Calculated properties

Within DFT (r2SCAN), Na6Ge2O7 (space group C2) is found to have an E_f of -1.9 eV atom⁻¹. As1 Mn2 Rb1 S1 (space group I4mm) was studied in hybrid DFT (HSE06), where its volume per atom equals 25 Å^3/atom. Within r2SCAN+rVV10, La5Pb3I (space group P63/mcm) is found to have a calculated band gap Eg of 0.0 eV. Co1 Mn3 O4 (space group Cmmm) was studied in r2SCAN+U, where its calculated band gap Eg equals 2.0 eV. Within DFT (r2SCAN), Gd1 H3 Rh5 (space group P-6m2) is found to have a magnetization M of 0.0 μB per atom. Within r2SCAN+U, Ca1 Fe1 Mo2 O8 (space group Immm) is found to have an E_f of -2.0 eV atom⁻¹. Fe2 K5 P4 (space group I222) was studied in DFT (r2SCAN) (remark: the magnetic order is undecided), where its magnetization M equals 0.0 μB per atom. Cl6 Li1 Mn1 W1 (space group P312) was studied in r2SCAN+U, where its volume per atom equals 23 Å^3/atom. Within r2SCAN+rVV10, SrLuO(PO4) (space group C2/c) is found to have a D_calc of 5.62 g cm⁻³, an E_hull (compound itself excluded from the hull) of 132 meV/atom and a cohesive energy of 6.30 eV atom⁻¹. TlPbLaSe6 (space group I422) was studied in DFT (r2SCAN), where its calculated band gap Eg equals 0.8 eV. Within PBEsol+DMFT at 600 K, paramagnetic, MnSe (manganese monoselenide) (space group P4/nmm) (double counting: following, kelvin: 600) is found to have a gap in the paramagnetic DMFT spectral function of 2.4 eV, a largest PM-state long-lived site magnetic moment along one axis calculated with DMFT of 4.7 μB and a maximum root-mean-square z component of the instantaneous local moment in DMFT of 4.76 μB. In experiments on MnSe (NaCl type, Fm-3m), the band gap is 2.5 eV. Within DFT (r2SCAN), Ni3C (space group R-3c) is found to have a volume per atom of 10 Å^3/atom. Within DFT-PBE, NbMn6Ga2Ge4 (space group P6/mmm) is found to have a D_calc of 7.75 g cm⁻³, an E_hull (compound itself excluded from the hull) of 18 meV/atom, a cohesive energy of 4.07 eV atom⁻¹ and a D(EF) of 0.43 per eV per atom. Within DFT-PBE, Ge2 Li1 Ni1 (space group Cmcm) is found to have a D_calc of 5.80 g cm⁻³, an E_hull (compound itself excluded from the hull) of -8 meV/atom, a cohesive energy of 3.76 eV atom⁻¹ and a D(EF) of 0.31 per eV per atom. Within HSEsol, CsNbI4Cl2 (space group Cm) is found to have a volume per atom of 44 Å^3/atom. Ba3 Mo1 O6 (space group P-1) was studied in DFT (r2SCAN), where its volume per atom equals 17 Å^3/atom.